{"formula": "cubic ordered Hg0.25Zn0.75Se", "sg": "P-43m", "xc": "DD-r2SCANH+SOC", "calculated Eg [eV]": 1.67}
{"formula": "tetragonal Al3Cu4Mo", "sg": "P4/mmm", "xc": "DFT-PBEsol", "elastic stiffness coefficient c33 [GPa]": 165.9, "elastic stiffness coefficient c44 [GPa]": 90.63, "Poisson's ratio νH in the Hill approximation": 0.350, "speed of sound (longitudinal, polycrystalline) [km/s]": 5.704, "aggregate shear-wave velocity VS [km/s]": 2.740, "Debye temperature from elastic constants [K]": 390.2}
{"formula": "rhombohedral SnPbS2", "sg": "R-3m", "case": "+1.5% (0001) biaxial strain, out-of-plane dimension fixed", "xc": "r2SCAN0", "remark": "doubtful", "calculated Eg [eV]": 0.91, "measured": "unstrained SnPbS2 (Pnma): optical gap 1.05 eV"}
{"formula": "tetragonal AlGa2InSb4", "sg": "P-42m", "case": "(001) plane strained biaxially by +1%", "xc": "DFT-HSE06", "remark": "without LO-TO splitting", "highest phonon wavenumber at q = 0 (without LO–TO splitting) [cm^-1]": 308}